Calculated properties

## hexagonal rhenium diboride
r²SCAN, harmonic results
lowest optical phonon at Γ (negative if imaginary) by r2SCAN: 154 cm⁻¹
highest phonon at Γ without the LO shift by r2SCAN: 797 cm⁻¹
lowest phonon among the waves that double the cell (negative if imaginary) by r2SCAN: 99 cm⁻¹
most imaginary phonon (negative, or 0 if there is none) by r2SCAN: 0 cm⁻¹
top of the phonon spectrum by r2SCAN: 806 cm⁻¹
mean phonon frequency by r2SCAN: 505 cm⁻¹

## Tb<sub>3</sub>Al (Pm-3m, no. 221)
isotropic Eliashberg theory in r²SCAN results
superconducting temperature by isotropic Eliashberg theory in r2SCAN: 4.2 K

## CuO (P42/mmc), temperature: 300, mass of: O, mass: 4.0
Boltzmann equation in r²SCAN+U, with O's mass set to 4 results
remark: without scattering by spins
mean lattice thermal conductivity at 300 K by the Boltzmann equation in r2SCAN+U, with one element's mass changed: 82.94 W/(m K)
lattice thermal conductivity in its best direction at 300 K by the Boltzmann equation in r2SCAN+U, with one element's mass changed: 99.89 W/(m K)
lattice thermal conductivity in its worst direction at 300 K by the Boltzmann equation in r2SCAN+U, with one element's mass changed: 49.05 W/(m K)
ratio of the best direction's lattice thermal conductivity to the worst's at 300 K by the Boltzmann equation in r2SCAN+U, with one element's mass changed: 2.04
mean lattice thermal conductivity with one isotope of each element at 300 K by the Boltzmann equation in r2SCAN+U, with one element's mass changed: 91.17 W/(m K)
lattice thermal conductivity along a at 300 K by the Boltzmann equation in r2SCAN+U, with one element's mass changed: 99.89 W/(m K)

## LiVRuGe (F-43m, no. 216)
r²SCAN results
energy of formation: -0.4 eV per atom